Relaxed structures from a DFT study of these cases:
- HfCl4 adsorbed on a full inhibitor layer of butylsilane (bound by SiH3(nBu) → SiC4H10* + H2; 6.3 per nm²) on bare Ru(0001)
- the reaction HfCl4 → HfCl3* + Cl* at a full inhibitor layer of butylsilane (bound by SiH3(nBu) → SiC4H10* + H2; 6.3 per nm²) on bare Ru(0001)
- the reaction Ru-[C4H10Si]* + HfCl4 → Ru-HfCl3* + [C4H10Si]Cl at a full inhibitor layer of butylsilane (bound by SiH3(nBu) → SiC4H10* + H2; 6.3 per nm²) on bare Ru(0001)
- HfCl4 adsorbed on a full inhibitor layer of butylsilane (bound by SiH3(nBu) → SiC4H10* + H2; 6.3 per nm²), less one molecule per cell, on bare Ru(0001)
- the reaction HfCl4 → HfCl3* + Cl* at a full inhibitor layer of butylsilane (bound by SiH3(nBu) → SiC4H10* + H2; 6.3 per nm²), less one molecule per cell, on bare Ru(0001)
- the reaction [C4H9Si]H* + HfCl4 → [C4H9Si]HfCl3* + HCl at a full inhibitor layer of butylsilane (bound by SiH3(nBu) → SiC4H10* + H2; 6.3 per nm²), less one molecule per cell, on bare Ru(0001)

They can include metastable forms and reference structures, such as a clean host or a free molecule. Learned potentials proposed many of the starting structures, and made any amorphous part.

A slab (C40Cl4H100HfRu100Si10), relaxed in r2SCAN+rVV10 with the first 50 atoms held:
255
Lattice="13.485 0 0 -6.7425 11.6784 0 0 0 32.5" pbc="T T F"
Ru 0 1.557 6
Ru 2.697 1.557 6
Ru 5.394 1.557 6
Ru 8.091 1.557 6
Ru 10.788 1.557 6
Ru -1.349 3.893 6
Ru 1.348 3.893 6
Ru 4.045 3.893 6
Ru 6.742 3.893 6
Ru 9.439 3.893 6
Ru -2.697 6.229 6
Ru 0 6.229 6
Ru 2.697 6.229 6
Ru 5.394 6.229 6
Ru 8.091 6.229 6
Ru -4.046 8.564 6
Ru -1.349 8.564 6
Ru 1.348 8.564 6
Ru 4.045 8.564 6
Ru 6.742 8.564 6
Ru -5.394 10.9 6
Ru -2.697 10.9 6
Ru 0 10.9 6
Ru 2.697 10.9 6
Ru 5.394 10.9 6
Ru 1.348 0.779 8.126
Ru 4.045 0.779 8.126
Ru 6.742 0.779 8.126
Ru 9.439 0.779 8.126
Ru 12.136 0.779 8.126
Ru 0 3.114 8.126
Ru 2.697 3.114 8.126
Ru 5.394 3.114 8.126
Ru 8.091 3.114 8.126
Ru 10.788 3.114 8.126
Ru -1.349 5.45 8.126
Ru 1.348 5.45 8.126
Ru 4.045 5.45 8.126
Ru 6.742 5.45 8.126
Ru 9.439 5.45 8.126
Ru -2.697 7.786 8.126
Ru 0 7.786 8.126
Ru 2.697 7.786 8.126
Ru 5.394 7.786 8.126
Ru 8.091 7.786 8.126
Ru -4.046 10.121 8.126
Ru -1.349 10.121 8.126
Ru 1.348 10.121 8.126
Ru 4.045 10.121 8.126
Ru 6.742 10.121 8.126
Ru -0.015 1.547 10.237
Ru 2.703 1.563 10.222
Ru 5.385 1.564 10.236
Ru 8.098 1.552 10.227
Ru 10.805 1.555 10.199
Ru -1.357 3.9 10.235
Ru 1.356 3.888 10.228
Ru 4.063 3.891 10.198
Ru 6.727 3.883 10.236
Ru 9.445 3.9 10.221
Ru -2.68 6.227 10.199
Ru -0.015 6.218 10.238
Ru 2.702 6.235 10.222
Ru 5.385 6.236 10.234
Ru 8.098 6.224 10.228
Ru -4.04 8.571 10.222
Ru -1.358 8.572 10.236
Ru 1.355 8.559 10.229
Ru 4.062 8.563 10.199
Ru 6.728 8.554 10.237
Ru -5.387 10.895 10.228
Ru -2.68 10.898 10.199
Ru -0.015 10.89 10.238
Ru 2.702 10.906 10.222
Ru 5.385 10.907 10.235
Ru 4.021 0.739 12.343
Ru 1.36 0.753 12.328
Ru 9.448 0.756 12.334
Ru 2.706 3.092 12.334
Ru 8.102 3.087 12.325
Ru 10.762 3.074 12.341
Ru 1.36 5.424 12.328
Ru 4.02 5.409 12.34
Ru 9.447 5.427 12.334
Ru -2.722 7.745 12.344
Ru 2.705 7.763 12.335
Ru 8.103 7.76 12.328
Ru -4.037 10.099 12.335
Ru 1.36 10.096 12.329
Ru 4.021 10.081 12.343
Ru 6.771 0.744 12.382
Ru 12.124 0.763 12.388
Ru 0.029 3.08 12.38
Ru 5.382 3.099 12.388
Ru -1.361 5.434 12.388
Ru 6.77 5.416 12.377
Ru 0.028 7.751 12.381
Ru 5.382 7.771 12.386
Ru -1.361 10.106 12.388
Ru 6.771 10.087 12.382
H 10.707 1.618 13.423
H 3.965 3.953 13.424
H -2.779 6.288 13.424
H 3.965 8.624 13.424
H -2.778 10.96 13.425
H 1.376 0.626 14.014
H 8.118 2.956 14.009
H 1.376 5.297 14.014
H 8.118 7.632 14.015
H 1.376 9.969 14.016
Si 8.164 0.031 14.127
Si 5.361 1.481 14.093
Si 1.422 2.366 14.125
Si -1.382 3.812 14.089
Si 8.157 4.698 14.12
Si 5.36 6.152 14.088
Si 1.42 7.038 14.126
Si -1.381 8.487 14.093
Si -5.322 9.373 14.127
Si 5.361 10.824 14.093
C 5.153 1.169 15.944
C -1.592 3.489 15.937
C 5.147 5.835 15.936
C -1.59 8.175 15.945
C 5.149 10.507 15.943
C 1.65 2.222 15.995
H -1.298 2.438 16.041
C 8.383 4.554 15.988
H 5.439 4.784 16.042
C 1.645 6.894 15.997
C -5.096 9.23 15.998
H 5.443 9.456 16.048
C 1.649 11.568 15.998
H 5.449 0.119 16.053
H 2.1 1.227 16.083
H 8.83 3.559 16.08
H 2.091 5.898 16.087
H -1.297 7.124 16.053
H -4.645 8.236 16.088
H 2.096 10.572 16.089
H 4.087 1.195 16.173
H 10.826 3.515 16.166
H -3.276 5.68 16.25
H 4.081 5.865 16.164
H -2.657 8.203 16.172
H 4.082 10.533 16.169
H 10.217 1.012 16.291
H 3.474 3.346 16.289
H 3.472 8.014 16.291
H -3.274 10.358 16.284
H 0.668 2.128 16.464
H 6.95 2.217 16.498
H 0.207 4.53 16.491
H 7.403 4.469 16.462
H 0.662 6.804 16.465
H 6.946 6.878 16.492
H 7.407 9.137 16.467
H 0.207 9.218 16.503
H 0.666 11.478 16.466
H -6.541 11.553 16.507
C 9.256 0.864 16.793
H 8.79 1.849 16.84
C 2.514 3.196 16.79
H 2.048 4.181 16.84
C 9.255 5.533 16.765
H 8.789 6.518 16.815
C 2.51 7.866 16.793
H 2.047 8.852 16.842
C -4.233 10.207 16.79
H -4.701 11.191 16.837
C 5.948 2.052 16.901
H 5.488 3.042 16.947
C -0.795 4.369 16.893
H -1.251 5.361 16.936
C 5.945 6.713 16.894
H 5.486 7.704 16.945
C -0.795 9.056 16.903
H -1.253 10.048 16.946
C 5.942 11.384 16.906
H 12.224 0.695 16.959
H 3.198 1.681 18.128
H 9.957 4.027 18.105
H 3.188 6.349 18.131
H -3.539 8.702 18.135
H 3.195 11.03 18.136
C 9.467 0.336 18.211
H 6.512 0.485 18.242
C 2.726 2.665 18.207
H -0.234 2.803 18.238
C 9.489 5.013 18.181
H 6.505 5.138 18.229
C 2.721 7.335 18.21
H -0.241 7.489 18.249
C -4.011 9.686 18.209
H 6.505 9.807 18.237
C 6.069 1.483 18.311
C -0.677 3.801 18.305
C 6.062 6.136 18.301
C -0.679 8.49 18.315
C 6.062 10.804 18.313
H -2.243 6.242 18.515
H 11.24 1.502 18.636
H 4.497 3.833 18.632
H 4.498 8.495 18.631
H -2.247 10.877 18.589
H 8.493 0.159 18.674
H 5.076 1.335 18.739
H 1.752 2.486 18.67
H -1.67 3.652 18.732
H 8.526 4.844 18.67
H 5.067 5.986 18.724
H 1.747 7.161 18.674
H -1.673 8.351 18.744
H -4.98 9.509 18.683
H 5.068 10.654 18.739
H 1.098 0.263 18.786
H 7.847 2.626 18.78
H 1.106 4.934 18.768
H 7.85 7.254 18.793
H 1.108 9.616 18.784
C -3.14 5.923 19.043
C 10.298 1.234 19.112
C 3.557 3.561 19.11
C 3.558 8.228 19.11
C -3.171 10.595 19.09
C 6.902 2.348 19.246
C 0.157 4.67 19.234
C 6.891 6.994 19.243
C 0.158 9.353 19.248
H -3.68 6.825 19.337
H -3.701 11.515 19.34
C -6.589 11.663 19.253
H 9.776 2.162 19.35
H 3.034 4.486 19.353
H 3.039 9.157 19.351
H -0.365 0.908 19.518
H 6.383 3.272 19.507
H -0.355 5.601 19.48
H 6.385 7.928 19.491
H -0.354 10.283 19.498
H -2.806 5.407 19.947
H -2.904 10.106 20.03
H 10.532 0.74 20.058
H 3.796 3.063 20.053
H 3.794 7.731 20.054
H 7.132 1.826 20.179
H 0.377 4.159 20.175
H 7.092 6.471 20.18
H 0.376 8.834 20.186
H -6.359 11.135 20.182
Cl -4.395 8.228 21.849
Cl 8.594 4.435 21.852
Cl -1.436 5.938 22.499
Hf 9.772 6.212 22.738
Cl 9.319 6.275 24.989

A slab (C40H100Ru100Si10), relaxed in r2SCAN+rVV10 with the first 50 atoms held:
250
Lattice="13.485 0 0 -6.7425 11.6784 0 0 0 27.5" pbc="T T F"
Ru 0 1.557 6
Ru 2.697 1.557 6
Ru 5.394 1.557 6
Ru 8.091 1.557 6
Ru 10.788 1.557 6
Ru -1.349 3.893 6
Ru 1.348 3.893 6
Ru 4.045 3.893 6
Ru 6.742 3.893 6
Ru 9.439 3.893 6
Ru -2.697 6.229 6
Ru 0 6.229 6
Ru 2.697 6.229 6
Ru 5.394 6.229 6
Ru 8.091 6.229 6
Ru -4.046 8.564 6
Ru -1.349 8.564 6
Ru 1.348 8.564 6
Ru 4.045 8.564 6
Ru 6.742 8.564 6
Ru -5.394 10.9 6
Ru -2.697 10.9 6
Ru 0 10.9 6
Ru 2.697 10.9 6
Ru 5.394 10.9 6
Ru 1.348 0.779 8.126
Ru 4.045 0.779 8.126
Ru 6.742 0.779 8.126
Ru 9.439 0.779 8.126
Ru 12.136 0.779 8.126
Ru 0 3.114 8.126
Ru 2.697 3.114 8.126
Ru 5.394 3.114 8.126
Ru 8.091 3.114 8.126
Ru 10.788 3.114 8.126
Ru -1.349 5.45 8.126
Ru 1.348 5.45 8.126
Ru 4.045 5.45 8.126
Ru 6.742 5.45 8.126
Ru 9.439 5.45 8.126
Ru -2.697 7.786 8.126
Ru 0 7.786 8.126
Ru 2.697 7.786 8.126
Ru 5.394 7.786 8.126
Ru 8.091 7.786 8.126
Ru -4.046 10.121 8.126
Ru -1.349 10.121 8.126
Ru 1.348 10.121 8.126
Ru 4.045 10.121 8.126
Ru 6.742 10.121 8.126
Ru 10.8 1.542 10.199
Ru -0.017 1.552 10.237
Ru 2.69 1.57 10.243
Ru 5.397 1.578 10.225
Ru 8.097 1.551 10.239
Ru -1.346 3.914 10.225
Ru 1.354 3.887 10.239
Ru 4.058 3.878 10.199
Ru 6.725 3.888 10.237
Ru 9.432 3.905 10.243
Ru -2.685 6.214 10.199
Ru -0.017 6.224 10.237
Ru 2.69 6.241 10.243
Ru 5.397 6.25 10.225
Ru 8.097 6.222 10.239
Ru 4.058 8.549 10.199
Ru -4.053 8.577 10.243
Ru -1.346 8.585 10.225
Ru 1.354 8.558 10.239
Ru 6.725 8.56 10.237
Ru -5.389 10.894 10.239
Ru -2.685 10.885 10.199
Ru -0.017 10.895 10.237
Ru 2.69 10.912 10.243
Ru 5.397 10.921 10.225
Ru 3.997 0.704 12.322
Ru 9.453 0.748 12.327
Ru 1.331 0.751 12.345
Ru 10.74 3.04 12.322
Ru 2.71 3.084 12.327
Ru 8.074 3.087 12.345
Ru 1.331 5.422 12.345
Ru 3.997 5.375 12.322
Ru 9.453 5.419 12.327
Ru -2.745 7.711 12.322
Ru 2.71 7.755 12.327
Ru 8.074 7.758 12.345
Ru 3.997 10.047 12.322
Ru -4.032 10.091 12.327
Ru 1.331 10.094 12.345
Ru 6.744 0.738 12.399
Ru 12.096 0.758 12.356
Ru 0.002 3.074 12.399
Ru 5.354 3.094 12.356
Ru -1.389 5.43 12.356
Ru 6.744 5.41 12.399
Ru 0.002 7.745 12.399
Ru 5.354 7.765 12.356
Ru -1.389 10.101 12.356
Ru 6.744 10.081 12.399
H 3.877 0.381 13.948
H 10.62 2.717 13.948
H 3.878 5.052 13.948
H -2.865 7.388 13.948
H 3.878 9.724 13.948
H 1.316 0.664 14.043
H 8.058 3 14.043
H 1.316 5.335 14.043
H 8.058 7.671 14.043
H 1.316 10.007 14.043
Si 8.151 0.069 14.134
Si 5.299 1.528 14.098
Si 1.408 2.405 14.134
Si -1.443 3.863 14.098
Si 8.151 4.74 14.134
Si 5.299 6.199 14.098
Si 1.408 7.076 14.134
Si -1.443 8.535 14.098
Si -5.334 9.412 14.134
Si 5.299 10.87 14.098
C 5.162 1.244 15.961
C 1.659 2.281 16.004
C -1.58 3.58 15.961
C 8.402 4.617 16.004
C 5.162 5.915 15.961
C 1.659 6.952 16.004
C -1.58 8.251 15.961
C -5.083 9.288 16.004
C 5.162 10.587 15.961
C 1.659 11.624 16.004
H 5.459 0.194 16.072
H 2.112 1.289 16.094
H -1.283 2.53 16.072
H 8.855 3.624 16.094
H 5.459 4.866 16.072
H 2.112 5.96 16.094
H -1.283 7.201 16.072
H -4.63 8.296 16.094
H 5.459 9.537 16.072
H 2.112 10.631 16.094
H 4.103 1.27 16.224
H 10.846 3.606 16.224
H 4.103 5.942 16.224
H -2.639 8.277 16.224
H 4.103 10.613 16.224
H 10.229 1.07 16.277
H 3.487 3.406 16.277
H -3.256 5.742 16.277
H 3.487 8.077 16.277
H -3.256 10.413 16.277
H 0.682 2.188 16.482
H 6.976 2.274 16.484
H 7.424 4.524 16.482
H 0.233 4.61 16.484
H 0.682 6.859 16.482
H 6.975 6.945 16.484
H 7.424 9.195 16.482
H 0.233 9.281 16.484
H 0.682 11.531 16.482
H -6.51 11.617 16.484
C 9.27 0.927 16.785
H 8.806 1.913 16.827
C 2.528 3.262 16.785
H 2.063 4.248 16.827
C 9.27 5.598 16.785
H 8.806 6.584 16.827
C 2.528 7.934 16.785
H 2.063 8.92 16.827
C -4.215 10.27 16.785
H -4.679 11.255 16.827
H 12.271 0.787 16.938
C 5.976 2.126 16.896
H 5.528 3.123 16.938
C -0.767 4.462 16.896
H -1.214 5.458 16.938
C 5.976 6.797 16.896
H 5.528 7.794 16.938
C -0.767 9.133 16.896
H -1.215 10.13 16.938
C 5.976 11.469 16.896
H 3.211 1.76 18.138
H 9.953 4.095 18.138
H 3.211 6.431 18.138
H -3.532 8.767 18.138
H 3.211 11.102 18.138
C 9.488 0.412 18.207
H 6.533 0.563 18.244
C 2.745 2.747 18.207
H -0.21 2.899 18.244
C 9.488 5.083 18.207
H 6.533 5.234 18.244
C 2.745 7.419 18.207
H -0.21 7.57 18.244
C -3.997 9.754 18.207
H 6.533 9.906 18.244
C 6.095 1.564 18.31
C -0.647 3.899 18.31
C 6.095 6.235 18.31
C -0.647 8.571 18.31
C 6.095 10.906 18.31
H 11.266 1.577 18.611
H 4.524 3.913 18.611
H -2.219 6.249 18.611
H 4.524 8.585 18.611
H -2.219 10.92 18.611
H 8.516 0.243 18.676
H 5.1 1.421 18.735
H 1.773 2.579 18.676
H -1.642 3.757 18.735
H 8.516 4.915 18.676
H 5.1 6.092 18.735
H 1.773 7.25 18.676
H -1.642 8.428 18.735
H -4.969 9.586 18.676
H 5.1 10.764 18.735
H 1.136 0.359 18.777
H 7.878 2.695 18.777
H 1.136 5.03 18.777
H 7.878 7.366 18.777
H 1.136 9.702 18.777
C 10.329 1.312 19.096
C 3.586 3.648 19.096
C -3.157 5.984 19.096
C 3.586 8.319 19.096
C -3.157 10.655 19.096
C 0.188 0.091 19.243
C 6.931 2.427 19.243
C 0.188 4.762 19.243
C 6.931 7.098 19.243
C 0.188 9.434 19.243
H 9.809 2.242 19.334
H 3.067 4.577 19.334
H -3.676 6.913 19.334
H 3.067 9.249 19.334
H -3.676 11.584 19.334
H -0.326 1.02 19.497
H 6.417 3.355 19.497
H -0.326 5.691 19.497
H 6.417 8.027 19.497
H -0.326 10.362 19.497
H 10.57 0.822 20.043
H 3.827 3.157 20.043
H -2.915 5.493 20.043
H 3.827 7.829 20.043
H -2.915 10.164 20.043
H 7.154 1.908 20.179
H 0.412 4.244 20.179
H 7.154 6.579 20.179
H 0.412 8.915 20.179
H -6.331 11.251 20.179

A slab (C40H100Ru100Si10), relaxed in r2SCAN+rVV10 with the first 50 atoms held:
250
Lattice="13.485 0 0 -6.7425 11.6784 0 0 0 27.5" pbc="T T F"
Ru 0 1.557 6
Ru 2.697 1.557 6
Ru 5.394 1.557 6
Ru 8.091 1.557 6
Ru 10.788 1.557 6
Ru -1.349 3.893 6
Ru 1.348 3.893 6
Ru 4.045 3.893 6
Ru 6.742 3.893 6
Ru 9.439 3.893 6
Ru -2.697 6.229 6
Ru 0 6.229 6
Ru 2.697 6.229 6
Ru 5.394 6.229 6
Ru 8.091 6.229 6
Ru -4.046 8.564 6
Ru -1.349 8.564 6
Ru 1.348 8.564 6
Ru 4.045 8.564 6
Ru 6.742 8.564 6
Ru -5.394 10.9 6
Ru -2.697 10.9 6
Ru 0 10.9 6
Ru 2.697 10.9 6
Ru 5.394 10.9 6
Ru 1.348 0.779 8.126
Ru 4.045 0.779 8.126
Ru 6.742 0.779 8.126
Ru 9.439 0.779 8.126
Ru 12.136 0.779 8.126
Ru 0 3.114 8.126
Ru 2.697 3.114 8.126
Ru 5.394 3.114 8.126
Ru 8.091 3.114 8.126
Ru 10.788 3.114 8.126
Ru -1.349 5.45 8.126
Ru 1.348 5.45 8.126
Ru 4.045 5.45 8.126
Ru 6.742 5.45 8.126
Ru 9.439 5.45 8.126
Ru -2.697 7.786 8.126
Ru 0 7.786 8.126
Ru 2.697 7.786 8.126
Ru 5.394 7.786 8.126
Ru 8.091 7.786 8.126
Ru -4.046 10.121 8.126
Ru -1.349 10.121 8.126
Ru 1.348 10.121 8.126
Ru 4.045 10.121 8.126
Ru 6.742 10.121 8.126
Ru -0.015 1.547 10.238
Ru 2.703 1.564 10.222
Ru 5.384 1.565 10.235
Ru 8.098 1.552 10.228
Ru 10.805 1.555 10.199
Ru -1.358 3.9 10.235
Ru 1.355 3.888 10.228
Ru 4.062 3.891 10.199
Ru 6.727 3.882 10.238
Ru 9.445 3.9 10.222
Ru -2.68 6.227 10.199
Ru -0.015 6.218 10.238
Ru 2.703 6.235 10.222
Ru 5.384 6.236 10.235
Ru 8.098 6.223 10.228
Ru -4.04 8.571 10.222
Ru -1.358 8.572 10.235
Ru 1.355 8.559 10.228
Ru 4.062 8.563 10.199
Ru 6.727 8.554 10.238
Ru -5.387 10.895 10.228
Ru -2.68 10.898 10.199
Ru -0.015 10.889 10.238
Ru 2.703 10.907 10.222
Ru 5.385 10.907 10.235
Ru 4.02 0.739 12.342
Ru 1.36 0.753 12.328
Ru 9.447 0.756 12.335
Ru 2.705 3.092 12.335
Ru 8.102 3.089 12.328
Ru 10.762 3.074 12.342
Ru 1.36 5.424 12.328
Ru 4.02 5.41 12.342
Ru 9.447 5.427 12.335
Ru -2.723 7.746 12.342
Ru 2.705 7.763 12.335
Ru 8.102 7.76 12.328
Ru -4.038 10.099 12.335
Ru 1.36 10.096 12.328
Ru 4.02 10.081 12.342
Ru 6.77 0.745 12.381
Ru 12.123 0.763 12.388
Ru 0.028 3.08 12.381
Ru 5.381 3.099 12.389
Ru -1.362 5.435 12.388
Ru 6.77 5.416 12.381
Ru 0.028 7.752 12.381
Ru 5.381 7.77 12.388
Ru -1.362 10.106 12.388
Ru 6.77 10.087 12.381
H 10.705 1.617 13.424
H 3.962 3.952 13.424
H -2.78 6.288 13.424
H 3.962 8.624 13.424
H -2.78 10.959 13.424
H 1.376 0.626 14.014
H 8.118 2.962 14.014
H 1.376 5.297 14.013
H 8.119 7.633 14.013
H 1.376 9.969 14.013
Si 8.162 0.031 14.126
Si 5.36 1.479 14.092
Si 1.419 2.367 14.126
Si -1.383 3.815 14.092
Si 8.162 4.702 14.126
Si 5.36 6.151 14.092
Si 1.419 7.038 14.126
Si -1.383 8.486 14.092
Si -5.323 9.374 14.126
Si 5.36 10.822 14.092
C 5.144 1.159 15.94
C -1.599 3.495 15.94
C 5.144 5.83 15.94
C -1.599 8.166 15.94
C 5.144 10.502 15.94
H 5.435 0.107 16.044
C 1.642 2.218 15.997
H -1.308 2.443 16.044
C 8.384 4.554 15.996
H 5.435 4.779 16.044
C 1.642 6.889 15.996
H -1.308 7.114 16.044
C -5.101 9.225 15.996
H 5.435 9.45 16.044
C 1.642 11.561 15.996
H 2.088 1.222 16.083
H 8.831 3.558 16.082
H 2.088 5.894 16.082
H -4.654 8.229 16.082
H 2.089 10.565 16.082
H 4.077 1.188 16.165
H 10.819 3.524 16.165
H 4.076 5.859 16.165
H -2.666 8.195 16.165
H 4.077 10.531 16.165
H 10.21 1.001 16.299
H 3.468 3.337 16.299
H -3.275 5.672 16.299
H 3.468 8.008 16.299
H -3.275 10.344 16.299
H 0.658 2.125 16.461
H 6.941 2.198 16.51
H 0.199 4.533 16.51
H 7.4 4.461 16.461
H 0.658 6.797 16.461
H 6.941 6.869 16.51
H 7.4 9.132 16.461
H 0.198 9.205 16.51
H -6.544 11.54 16.51
H 0.658 11.468 16.461
C 9.247 0.852 16.797
H 8.784 1.839 16.848
C 2.505 3.188 16.797
H 2.042 4.174 16.848
C 9.247 5.523 16.797
H 8.784 6.51 16.848
C 2.505 7.859 16.797
H 2.041 8.846 16.848
C -4.238 10.195 16.797
H -4.701 11.181 16.848
C 5.937 2.033 16.906
C -0.805 4.369 16.906
C 5.937 6.704 16.906
C -0.805 9.04 16.906
C 5.937 11.376 16.906
H 12.223 0.69 16.957
H 5.48 3.025 16.957
H -1.262 5.361 16.957
H 5.48 7.697 16.957
H -1.262 10.032 16.957
H 3.179 1.666 18.132
H 9.921 4.002 18.132
H 3.179 6.337 18.132
H -3.563 8.673 18.132
H 3.179 11.009 18.132
C 9.454 0.316 18.213
H 6.489 0.454 18.239
C 2.711 2.652 18.213
H -0.254 2.79 18.239
C 9.454 4.988 18.213
H 6.489 5.125 18.238
C 2.711 7.323 18.213
H -0.254 7.461 18.238
C -4.031 9.659 18.213
H 6.489 9.797 18.239
C 6.049 1.453 18.313
C -0.693 3.789 18.313
C 6.049 6.125 18.313
C -0.693 8.461 18.313
C 6.049 10.796 18.313
H 11.229 1.476 18.645
H 4.486 3.811 18.645
H -2.256 6.147 18.645
H 4.486 8.483 18.645
H -2.256 10.818 18.645
H 8.478 0.14 18.672
H 5.054 1.306 18.735
H 1.736 2.476 18.672
H -1.689 3.642 18.735
H 8.478 4.811 18.672
H 5.054 5.978 18.735
H 1.736 7.147 18.672
H -1.689 8.313 18.735
H -5.007 9.482 18.672
H 5.054 10.649 18.735
H 1.089 0.246 18.792
H 7.831 2.581 18.792
H 1.089 4.917 18.792
H 7.831 7.253 18.792
H 1.089 9.589 18.792
C 10.287 1.207 19.119
C 3.544 3.542 19.119
C -3.198 5.878 19.119
C 3.544 8.214 19.119
C -3.198 10.549 19.119
C 6.883 2.31 19.255
C 0.14 4.645 19.255
C 6.883 6.981 19.255
C 0.14 9.317 19.255
C -6.602 11.652 19.255
H 9.767 2.135 19.361
H 3.024 4.471 19.36
H -3.718 6.806 19.36
H 3.024 9.142 19.361
H -3.718 11.477 19.361
H -0.374 0.901 19.513
H 6.369 3.237 19.513
H -0.374 5.573 19.513
H 6.368 7.908 19.513
H -0.374 10.244 19.513
H 10.52 0.707 20.063
H 3.777 3.043 20.063
H -2.966 5.378 20.063
H 3.777 7.714 20.063
H -2.966 10.05 20.063
H 7.104 1.785 20.187
H 0.361 4.121 20.187
H 7.104 6.456 20.187
H 0.362 8.792 20.187
H -6.38 11.127 20.187
